Calculated properties

formula, space group, case, theory, remark, specific surface energy [J m⁻²]
Cu2WS7, Cm, (001) surface, r2SCAN+D4, -, 0.10
(1 0 0)-oriented FeNi2Pt2 surface, P4/m, -, r²SCAN, -, 2.19
(0 1 0)-oriented cementite-type tricobalt carbide surface, -, -, r²SCAN, -, 2.34
(1 1 6)-oriented Cu3BeTe4 surface, I-42m, -, r2SCAN+rVV10, perhaps lowered by a distortion, 0.56
(0 0 1)-oriented HgSn2SbAs surface, Imma, -, r2SCAN+rVV10, -, 0.29
CoRu, P63/mmc, (10-11) surface, r²SCAN, -, 2.51
(2 0 1)-oriented BaReO3 surface, C2/m, -, r²SCAN, -, 0.58
(1 1 2)-oriented NbMoMn4InSn surface, P4/mmm, -, r²SCAN, -, 1.38